DFT results

Zr2Pd3Ag (P4mm) was studied in DFT-PBEsol, where its electronic density of states near the Fermi level (within about 0.4 eV) equals 0.445 states/eV per atom and its highest Γ-point phonon frequency of the simulation cell equals 205.1 cm^-1. TaNbRh2In (Cmcm) was studied in DFT (LDA), where its electronic density of states near the Fermi level (within about 0.4 eV) equals 0.764 states/eV per atom. Sr2PdAlGa2 (P-6m2) was studied in DFT-HSE06, where its electronic density of states near the Fermi level (within about 0.4 eV) equals 0.516 states/eV per atom, its highest Γ-point phonon frequency of the simulation cell equals 286.0 cm^-1 and its energy of mixing ΔE_mix (reference states: Sr2PdGa3 and Sr2PdAl3, both in space group P-6m2) equals -1.910 meV per atom. Within DFT-PBEsol, La4Pt2Zn3Ag3 (Fmm2) is found to have an electronic density of states near the Fermi level (within about 0.4 eV) of 0.683 states/eV per atom. NaLi2Se3S6 (Imm2) was studied in DFT-r2SCAN, where its electronic density of states near the Fermi level (within about 0.4 eV) equals 0.187 states/eV per atom and its highest Γ-point phonon frequency of the simulation cell equals 442.8 cm^-1. Ca3HfZr2Sb6 (Cm) was studied in DFT-PBEsol, where its electronic density of states near the Fermi level (within about 0.4 eV) equals 0.340 states/eV per atom, its G_VRH equals 25.22 GPa, its Young's modulus (Voigt–Reuss–Hill average) equals 66.23 GPa, its highest Γ-point phonon frequency of the simulation cell equals 197.7 cm^-1, its energy of mixing ΔE_mix (reference states: CaZrSb2 and CaHfSb2, both in space group R3m) equals 0.020 meV per atom and its Poisson's ratio from the Hill-averaged bulk and shear moduli equals 0.313. CoAlSi (P4/nmm) was studied in r2SCAN+rVV10, where its electronic density of states near the Fermi level (within about 0.4 eV) equals 0.481 states/eV per atom. Within rMS-RPBEl, Ta2V2WRu (P4mm) is found to have an electronic density of states near the Fermi level (within about 0.4 eV) of 0.664 states/eV per atom and an energy of mixing ΔE_mix (reference states: Ta4WRu and V4WRu, both in space group P4/mmm) of 18.52 meV per atom. LuSc3B8 (P6/mmm) was studied in DFT-r2SCAN, where its electronic density of states near the Fermi level (within about 0.4 eV) equals 0.270 states/eV per atom and its energy of mixing ΔE_mix (reference states: ScB2 and LuB2, both in space group P6/mmm) equals 6.161 meV per atom. Within TM, GaN4 (P-1) is found to have an electronic density of states near the Fermi level (within about 0.4 eV) of 0.217 states/eV per atom. La3Bi6SbAs2 (C2/m) ((010) in-plane biaxial strain of -1%) was studied in DFT (LDA), where its electronic density of states near the Fermi level (within about 0.4 eV) equals 0.544 states/eV per atom. VTe4 (C2/c) was studied in r2SCAN+D3(BJ), where its electronic density of states near the Fermi level (within about 0.4 eV) equals 0.238 states/eV per atom, its DOS spin polarization near E_F equals -19.11 % and its largest atomic spin magnetic moment equals 1.695 Bohr magnetons. InSbTe3 (Cm) was studied in PBEsol+D3, where its electronic density of states near the Fermi level (within about 0.4 eV) equals 0.265 states/eV per atom. CaPd2Zn2 (Fmmm) was studied in DFT-PBEsol, where its electronic density of states near the Fermi level (within about 0.4 eV) equals 0.354 states/eV per atom. SrLaZn2Si2 (C2/m) was studied in DFT (LDA), where its electronic density of states near the Fermi level (within about 0.4 eV) equals 0.416 states/eV per atom. Within DFT-PBEsol, ordered SrNiRuSi0.5Ge1.5 (C2) is found to have an electronic density of states near the Fermi level (within about 0.4 eV) of 0.447 states/eV per atom, a G_VRH of 59.78 GPa, a Young's modulus (Voigt–Reuss–Hill average) of 147.0 GPa, a highest Γ-point phonon frequency of the simulation cell of 405.9 cm^-1, an energy of mixing ΔE_mix (reference states: SrNiRuGe2 and SrNiRuSi2, both in space group I-4m2) of -1.939 meV per atom and a Poisson's ratio from the Hill-averaged bulk and shear moduli of 0.230.